Formula & Symmetry & System & Method & Remark & Distance from the Pt atom to its nearest neighbour, O (charge +6) [Å] & Displacement of the Pt atom from the lattice site (charge +6) [Å] & Distance from the Pt atom to its nearest neighbour, O (charge +5) [Å] & Displacement of the Pt atom from the lattice site (charge +5) [Å] & Distance from the Pt atom to its nearest neighbour, O (charge +2) [Å] & Displacement of the Pt atom from the lattice site (charge +2) [Å] \\
\hline
rhombohedral BaTiO3 & R3m & Pt on Ba's site & r²SCAN & this charge state isn't settled & 1.94 & 1.02 & 1.96 & 1.01 & 1.90 & 0.99 \\